{"compound": "BiLu₂O₂", "space_group": "#139", "method": "SevenNet-0 (machine-learned potential)", "remark": "without LO-TO splitting", "highest optical phonon frequency at Γ [cm^-1]": 424}
{"compound": "CuAlSSe", "space_group": "I212121", "system": "+1% biaxial strain in the (010) plane", "method": "DFT-PBEsol", "ΔE vs. the undeformed cell [meV atom⁻¹]": 1.064, "direction-averaged in-plane stress σip (positive for tension) [GPa]": 0.897}
{"compound": "Fe₅GeTa₄", "space_group": "#123", "system": "using the V₄Fe₅Ge cell parameters", "method": "DFT (r2SCAN)", "mean nearest-neighbour distance [Å]": 2.523, "average Ta-site bond length (8 nearest neighbors) [Å]": 2.556}
{"compound": "TiMnCoGa", "space_group": "F-43m", "method": "DFT (r2SCAN)", "remark": "doubtful", "DOS near EF (about ±0.2 eV) [states/eV per atom]": 0.848, "average band velocity magnitude at EF [10⁵ m/s]": 2.321, "spin polarisation near the Fermi level [%]": -33.36, "largest local magnetic moment (spin contribution) [Bohr magnetons]": 3.471}